Calculated properties

According to r2SCAN, Pt3NiGeSi3 (Pm) (+2% uniaxial strain along [100], other dimensions held) has an electronic density of states near the Fermi level (within about 0.2 eV) of 0.260 states/eV per atom.

At the PBE level, InB3P2Sb2 (Pm, monoclinic) shows an electronic density of states near the Fermi level (within about 0.2 eV) of 0.293 states/eV per atom.

According to r2SCAN, CdAg (Pm-3m, cubic) has an electronic density of states near the Fermi level (within about 0.2 eV) of 0.241 states/eV per atom, a ⟨vF⟩ of 16.12 10⁵ m/s, a shear modulus (VRH average) of 18.65 GPa, an isotropic Young's modulus in the Voigt–Reuss–Hill (VRH) scheme of 52.30 GPa, a C11 of 91.49 GPa and a C12 of 87.48 GPa.

According to PBEsol, rock-salt LaTe (-1.5% (110) biaxial strain) has an electronic density of states near the Fermi level (within about 0.2 eV) of 0.655 states/eV per atom, a ⟨vF⟩ of 6.657 10⁵ m/s, a strain energy of 4.524 meV per atom and a ⟨σ∥⟩ (tension positive) of -1.531 GPa.

According to TPSS, ordered Zr0.5Ti0.5Si (Pmn21, orthorhombic) (+1% (001) biaxial strain) has an electronic density of states near the Fermi level (within about 0.2 eV) of 0.290 states/eV per atom.

According to LDA, Si (Pm-3m) has an electronic density of states near the Fermi level (within about 0.2 eV) of 0.416 states/eV per atom and a ⟨vF⟩ of 13.55 10⁵ m/s.

At the PW91 level, RuNiAl3 (I4mm, tetragonal) (2.5 GPa) shows an electronic density of states near the Fermi level (within about 0.2 eV) of 0.316 states/eV per atom.

At the WC level, NbAu2 (P6/mmm, hexagonal) (3 GPa) shows an electronic density of states near the Fermi level (within about 0.2 eV) of 0.303 states/eV per atom.

According to PBE, Si5CGe4 (I-4m2, tetragonal) ((001) in-plane biaxial strain of +2%, no out-of-plane cell relaxation) (remark: doubtful) has an electronic density of states near the Fermi level (within about 0.2 eV) of 0.069 states/eV per atom.

At the r2SCAN level, TaW (Cmmm, orthorhombic) (+3% strain applied along the [100] axis) shows an electronic density of states near the Fermi level (within about 0.2 eV) of 0.697 states/eV per atom, a ⟨vF⟩ of 6.601 10⁵ m/s, a strain energy of 10.44 meV per atom and a uniaxial normal stress (compression negative) of 6.870 GPa.

According to PBE, TaSiC2 (P3m1, trigonal) has an electronic density of states near the Fermi level (within about 0.2 eV) of 0.494 states/eV per atom and a ⟨vF⟩ of 3.253 10⁵ m/s.

According to PBE, InAlPSb (R3m) has an electronic density of states near the Fermi level (within about 0.2 eV) of 0.074 states/eV per atom.

According to r2SCAN, TaHfWC3 (Imm2, orthorhombic) has an electronic density of states near the Fermi level (within about 0.2 eV) of 0.329 states/eV per atom.

At the LDA level, W3Ag (P2/m, monoclinic) shows an electronic density of states near the Fermi level (within about 0.2 eV) of 0.646 states/eV per atom and a ⟨vF⟩ of 3.847 10⁵ m/s.

According to r2SCAN, rock-salt HfC (Fm-3m, cubic) (-1% (001) biaxial strain) has an electronic density of states near the Fermi level (within about 0.2 eV) of 0.130 states/eV per atom.

According to PBE, ordered Sn0.25Si0.25Ge0.5 (R3m, rhombohedral) has an electronic density of states near the Fermi level (within about 0.2 eV) of 0.054 states/eV per atom.